Formula & Symmetry & Case & Theory & Result \\
\hline
rock salt UBi & - & - & PBEsol+SOC & total magnetic moment per atom 1.14 Bohr magnetons per atom \\
Ir3Si & I4/mcm & (101) surface, 8.7 Å film & r2SCAN & near-Fermi-level density of states (DOS, window half-width ≈ 0.2 eV) 0.713 states/eV per atom \\
YVO4 & I41/amd & Pb substituting for V, 1 in 6 & DD-r2SCANH & computed E$_{LUMO}$ − E$_{HOMO}$ 0.000 eV \\
InGaPAs & P222$_1$ & - & PBEsol & Debye temperature (elastic) 309.6 K \\
Mg2Pd2In3 & C2/m & (100) surface, 13.7 Å film & optB88-vdW & electron work function 3.93 eV \\
MgY$_3$O & R$\bar{3}$m & - & r2SCAN & near-Fermi-level density of states (DOS, window half-width ≈ 0.4 eV) 0.612 states/eV per atom \\
Ba$_2$LaAu & P4mm & (110)-oriented surface, 5.5 Å thin film & WC & near-Fermi-level density of states (DOS, window half-width ≈ 0.2 eV) 1.296 states/eV per atom \\
AgZn2AlTe4 & I-42m & Ga substituting for Al, 1 in 4 & HSE06 & computed width of the largest electronic gap close to E$_F$ 1.886 eV; computed E$_{LUMO}$ − E$_{HOMO}$ 1.886 eV \\